First-principles data

[PET-OMat-S (machine-learned potential)] Ag₄TiTeS₃ (Cm): volume = 24.3 Å³ per atom
[hybrid DFT (HSE06)] MgSnTe₂ (R3̄m): calculated band gap = 0.00 eV